Hf2 Nb1 Te8 Ti1 [No. 1], selenium-on-tellurium substitution (site 8 of 8), on 1 of 16 sublattice sites | LDA | density of states N(E) averaged over approximately E_F ± 0.4 eV 0.501 states/eV per atom
Al2 Au2 S1 Te3 [No. 1] | PET-OMAD-S+D3(BJ) (machine-learned potential) | V/N 24.2 Å^3/atom